Simulation summary

When non-crystalline Ge11Si23Te66 is calculated with r²SCAN+rVV10 (remark: a learned potential made the glass), the density is 4.65 g/cm³. When non-crystalline 61.3In2O3·38.7SiO2 is calculated with r²SCAN+rVV10 (remark: a learned potential made the glass), the density is 5.857 g/cm³, the Young's modulus is 97.364 GPa, the mean coordination of the cations is 5.265, the mean bond length is 2.059 Å and the formation energy is -2.096 eV/atom. When non-crystalline 93ZrO2·7Y2O3 is calculated with r²SCAN+rVV10 (remark: a learned potential made the glass), the density is 5.587 g/cm³, the Young's modulus is 139.254 GPa, the mean coordination of the cations is 6.640, the mean bond length is 2.163 Å and the formation energy is -3.697 eV/atom. When the S_O defect in non-crystalline Sr20Ti20O60 (arithmetic mean over sites) is calculated with DFT-HSE06 (remark: this method failed its lab check; a learned potential made the glass), the effective correlation energy U (charge +1) is -0.99 eV and the effective correlation energy U (charge 0) is 2.54 eV.